{"formula": "Al6Hf3Sc2Zr", "sg": "#44", "xc": "PET-OMAD-S (machine-learned potential)", "transverse sound velocity vt of the polycrystalline aggregate [km/s]": 2.862, "Debye temperature from elastic constants [K]": 357.7}
{"formula": "Hf5ZrCu10", "sg": "I4mm", "xc": "MACE-MPA-0 (machine-learned potential)", "transverse sound velocity vt of the polycrystalline aggregate [km/s]": 1.940, "Debye temperature from elastic constants [K]": 259.3}
{"formula": "CNNb2Ru2", "sg": "#74", "xc": "DFT-PBEsol", "transverse sound velocity vt of the polycrystalline aggregate [km/s]": 4.210, "Debye temperature from elastic constants [K]": 610.4}
{"formula": "AlGaLi2Se2Te2", "sg": "#1", "xc": "PET-OMat-S (machine-learned potential)", "transverse sound velocity vt of the polycrystalline aggregate [km/s]": 1.950, "Debye temperature from elastic constants [K]": 215.5}
{"formula": "BaSrPt2Al3", "sg": "Cm", "xc": "DFT-r2SCAN", "transverse sound velocity vt of the polycrystalline aggregate [km/s]": 2.187, "Debye temperature from elastic constants [K]": 254.8}
{"formula": "CoFeGe3Mn3", "sg": "#182", "xc": "MACE-MPA-0 (machine-learned potential)", "transverse sound velocity vt of the polycrystalline aggregate [km/s]": 2.807, "Debye temperature from elastic constants [K]": 394.3}
{"formula": "CdHg5Te6", "sg": "#157", "xc": "PET-OMAD-S (machine-learned potential)", "transverse sound velocity vt of the polycrystalline aggregate [km/s]": 1.188, "Debye temperature from elastic constants [K]": 122.5}
{"formula": "CdHg3S3Se", "sg": "#160", "xc": "PET-MAD-S 1.6 (machine-learned potential)", "transverse sound velocity vt of the polycrystalline aggregate [km/s]": 1.365, "Debye temperature from elastic constants [K]": 153.4}
{"formula": "C2GeMn6Si", "sg": "#121", "xc": "MACE-MPA-0 (machine-learned potential)", "transverse sound velocity vt of the polycrystalline aggregate [km/s]": 3.127, "Debye temperature from elastic constants [K]": 471.8}
{"formula": "GePb4Si3Sr4", "sg": "#6", "xc": "MACE-MPA-0 (machine-learned potential)", "transverse sound velocity vt of the polycrystalline aggregate [km/s]": 1.344, "Debye temperature from elastic constants [K]": 146.8}
{"formula": "C4GeSi3", "sg": "#38", "xc": "PET-OMat-S (machine-learned potential)", "transverse sound velocity vt of the polycrystalline aggregate [km/s]": 6.128, "Debye temperature from elastic constants [K]": 895.0}
{"formula": "Fe2PdMn3Ni9", "sg": "Imm2", "xc": "PET-OMat-S (machine-learned potential)", "transverse sound velocity vt of the polycrystalline aggregate [km/s]": 2.801, "Debye temperature from elastic constants [K]": 410.5}
{"formula": "Al2Co3Ga2Ir", "sg": "#47", "xc": "PET-OMat-S (machine-learned potential)", "transverse sound velocity vt of the polycrystalline aggregate [km/s]": 2.872, "Debye temperature from elastic constants [K]": 413.1}
{"formula": "Au4GeMg2S6Se2Si", "sg": "#8", "xc": "PET-MAD-S 1.6 (machine-learned potential)", "transverse sound velocity vt of the polycrystalline aggregate [km/s]": 1.686, "Debye temperature from elastic constants [K]": 199.3}
{"formula": "Al2Co3Mn", "sg": "#123", "xc": "DFT-r2SCAN", "transverse sound velocity vt of the polycrystalline aggregate [km/s]": 4.233, "Debye temperature from elastic constants [K]": 617.5}
{"formula": "Cd2SSeTeZn", "sg": "#8", "xc": "Stillinger-Weber (force field)", "transverse sound velocity vt of the polycrystalline aggregate [km/s]": 2.314, "Debye temperature from elastic constants [K]": 257.1}
{"formula": "AlC4GaHf6Ta4", "sg": "#8", "xc": "MACE-MPA-0 (machine-learned potential)", "transverse sound velocity vt of the polycrystalline aggregate [km/s]": 2.261, "Debye temperature from elastic constants [K]": 298.1}
{"formula": "Co3IrNi", "sg": "#160", "xc": "DFT-PBEsol", "transverse sound velocity vt of the polycrystalline aggregate [km/s]": 3.226, "Debye temperature from elastic constants [K]": 474.9}
{"formula": "CdMg2O5Zn2", "sg": "#44", "xc": "SevenNet-0 (machine-learned potential)", "transverse sound velocity vt of the polycrystalline aggregate [km/s]": 2.809, "Debye temperature from elastic constants [K]": 398.3}
{"formula": "Li2Ba2BiSb", "sg": "Imma", "xc": "SevenNet-0 (machine-learned potential)", "transverse sound velocity vt of the polycrystalline aggregate [km/s]": 1.700, "Debye temperature from elastic constants [K]": 178.3}
{"formula": "GaIr5MoRh", "sg": "#47", "xc": "PET-MAD-S 1.6 (machine-learned potential)", "transverse sound velocity vt of the polycrystalline aggregate [km/s]": 2.873, "Debye temperature from elastic constants [K]": 392.6}
{"formula": "B4PbS12SnSr2", "sg": "#2", "xc": "SevenNet-l3i5+D3(BJ) (machine-learned potential)", "transverse sound velocity vt of the polycrystalline aggregate [km/s]": 1.905, "Debye temperature from elastic constants [K]": 225.7}
{"formula": "Ba3La3As2PSe3", "sg": "Cm", "xc": "DFT-r2SCAN", "transverse sound velocity vt of the polycrystalline aggregate [km/s]": 2.434, "Debye temperature from elastic constants [K]": 251.3}
{"formula": "BaF8Ra3", "sg": "#221", "xc": "PET-MAD-S 1.6 (machine-learned potential)", "transverse sound velocity vt of the polycrystalline aggregate [km/s]": 1.934, "Debye temperature from elastic constants [K]": 230.6}
{"formula": "BaSrZrMnO6", "sg": "F-43m", "xc": "MACE-MPA-0 (machine-learned potential)", "remark": "not the ground state", "transverse sound velocity vt of the polycrystalline aggregate [km/s]": 3.742, "Debye temperature from elastic constants [K]": 521.9}
{"formula": "GePtSnTi6", "sg": "#174", "xc": "PET-OMat-S (machine-learned potential)", "transverse sound velocity vt of the polycrystalline aggregate [km/s]": 2.632, "Debye temperature from elastic constants [K]": 338.3}
{"formula": "Ag5Al9Cu", "sg": "#5", "xc": "PET-OMAD-S (machine-learned potential)", "transverse sound velocity vt of the polycrystalline aggregate [km/s]": 2.420, "Debye temperature from elastic constants [K]": 322.5}
{"formula": "Br3Rb2Tl", "sg": "#71", "xc": "DFT-PBEsol", "transverse sound velocity vt of the polycrystalline aggregate [km/s]": 1.264, "Debye temperature from elastic constants [K]": 124.8}
{"formula": "Bi3C2PbSc8", "sg": "#38", "xc": "PET-OMat-S (machine-learned potential)", "transverse sound velocity vt of the polycrystalline aggregate [km/s]": 2.425, "Debye temperature from elastic constants [K]": 286.0}
{"formula": "Al2Cu12LiMg", "sg": "#44", "xc": "PET-OMAD-S (machine-learned potential)", "transverse sound velocity vt of the polycrystalline aggregate [km/s]": 2.655, "Debye temperature from elastic constants [K]": 386.1}
{"formula": "Hf4MgO10Zn", "sg": "#38", "xc": "MACE-MPA-0 (machine-learned potential)", "transverse sound velocity vt of the polycrystalline aggregate [km/s]": 2.803, "Debye temperature from elastic constants [K]": 390.4}
{"formula": "Cd3Zn3S2Te3Se", "sg": "Pm", "xc": "PET-OMAD-S (machine-learned potential)", "transverse sound velocity vt of the polycrystalline aggregate [km/s]": 1.891, "Debye temperature from elastic constants [K]": 211.2}